Computed values

| crystal | symmetry | case | method | remark | result |
|---|---|---|---|---|---|
| trigonal Rh₂Cd₃ | P3̄m1 | - | HSE12s | - | density of states within about 0.2 eV of the Fermi level 0.253 states/eV per atom |
| hexagonal Hf₆MnAs₂ | P6̄2m | - | HSE06 | - | density of states within about 0.2 eV of the Fermi level 0.336 states/eV per atom; spin polarisation near the Fermi level 24.58 %; largest spin moment on one atom 3.230 μB |
| cubic Sr₂Au₆In | Fm3̄m | - | PBEsol | doubtful | density of states within about 0.2 eV of the Fermi level 0.252 states/eV per atom |
| hexagonal tin ditelluride | P6₃mc | - | r2SCAN+rVV10 | - | density of states within about 0.2 eV of the Fermi level 0.350 states/eV per atom |
| tetragonal Y₃Rh₂Au | P4/mmm | - | r2SCAN | doubtful | density of states within about 0.2 eV of the Fermi level 0.508 states/eV per atom |
| NiAs-type niobium monosulfide | - | -2.25% axial strain in the [112̄0] direction | optB88-vdW | - | density of states within about 0.2 eV of the Fermi level 0.694 states/eV per atom; mean Fermi velocity 5.037 10⁵ m/s; energy relative to the unstrained cell 3.984 meV/atom; uniaxial stress, positive in tension -3.878 GPa |
| orthorhombic Ti₅In₃ | Cmmm | - | rMS-RPBEl | - | density of states within about 0.2 eV of the Fermi level 1.193 states/eV per atom |
| HfTa3 | Fm-3m | - | r2SCAN | - | density of states within about 0.2 eV of the Fermi level 1.441 states/eV per atom; mean Fermi velocity 4.831 10⁵ m/s |
| orthorhombic SrIrNi | Imma | - | LDA | - | density of states within about 0.2 eV of the Fermi level 0.756 states/eV per atom |
| cubic VCd₃ | Pm3̄m | in the NbCd₃ lattice | LAK | - | density of states within about 0.2 eV of the Fermi level 0.647 states/eV per atom; mean Fermi velocity 5.222 10⁵ m/s; spin polarisation near the Fermi level 28.11 %; largest spin moment on one atom 2.776 μB |
| orthorhombic Au₅Al₃ | Cmmm | - | r2SCAN | - | density of states within about 0.2 eV of the Fermi level 0.244 states/eV per atom |
| rhombohedral Ca₂Ni₆SiC | R3̄m | - | N12 | - | density of states within about 0.2 eV of the Fermi level 0.529 states/eV per atom |
| Sc3C2 | P-3m1 | - | OFR2 | - | density of states within about 0.2 eV of the Fermi level 0.458 states/eV per atom |
| CoCuSb3 | P63mc | - | LAK | - | density of states within about 0.2 eV of the Fermi level 0.566 states/eV per atom |
| MnFe2MgN | P4/mmm | +1% biaxial strain in the (001) plane | PBEsol | - | density of states within about 0.2 eV of the Fermi level 0.803 states/eV per atom; spin polarisation near the Fermi level -34.76 %; largest spin moment on one atom 1.509 μB; magnetocrystalline anisotropy (positive for an easy axis) -0.021 meV/atom; magnetocrystalline anisotropy per volume (positive for an easy axis) -0.308 MJ/m³; orbital moment of the most magnetic element 0.032 μB |
| tetragonal BaIrGa₆ | P4/mmm | - | SG4 | - | density of states within about 0.2 eV of the Fermi level 0.365 states/eV per atom |